GGA-PBEsol predicts that InGaS3 (R3c) has a bulk modulus B0 of 83 GPa.
GGA-PBE predicts that magnesium tin nitride (P3m1) has a bulk modulus B0 of 114 GPa.
PET-MAD-S 1.6+D3(BJ) (machine-learned potential) predicts that Zn2STe (P3m1) has a bulk modulus B0 of 61 GPa.
PBEsol+D3(BJ) gives bromargyrite (silver(I) bromide) a bulk modulus B0 of 61 GPa. Experimentally, it has a bulk modulus of 40.7 GPa (298 K, adiabatic).